DFT results

According to r2SCAN+rVV10, Co-doped polar orthorhombic Hf0.5Zr0.5O2 (Pca2₁) with Co on 3.12% of cation sites and charge-compensating vacancies on 1.56% of O sites (zero stress, one Zr16Hf15CoO63 special quasirandom structure (SQS)) has a ⟨Z*⟩ of Co of 2.28 e, a ⟨Z*⟩ of Hf of 5.23 e, a ⟨Z*⟩ of Zr of 5.31 e and a ⟨Z*⟩ of O of -2.63 e.

At the r2SCAN+rVV10 level, tetragonal (P42/nmc) HfO2 with Co on 3.12% of the cation sites and compensating vacancies on 1.56% of the O sites (stress-free, one quasi-random Hf31CoO63 cell) (remark: the cell is held, and may deform if free) shows a ⟨Z*⟩ of Co of 2.29 e, a ⟨Z*⟩ of Hf of 5.23 e and a ⟨Z*⟩ of O of -2.61 e.